Calculated properties

Within r2SCAN meta-GGA, a (001) thin film of CoIr₃Ru (about 10 Å thick (on the ordered crystal's own axes), with Cu for the outermost Ir) (remark: doubtful) is found to have a work function Φ of 4.74 eV.

Within BLYP, a Sm-type elemental lithium(0001) slab (22.3 Å film) is found to have a work function Φ of 2.80 eV. As measured, Li (phase not stated) has a work function of 2.9 eV (polycrystal, not well substantiated, field emission).

Within SG4, a monoclinic Zn₇Ag₅La(100) slab [C2, no. 5] (13.7 Å film) is found to have a work function Φ of 4.02 eV.

Within mBEEF, a hexagonal GaNi₂La(101̄0) slab [P6₃/mmc, no. 194] (14.4 Å film) is found to have a work function Φ of 3.31 eV.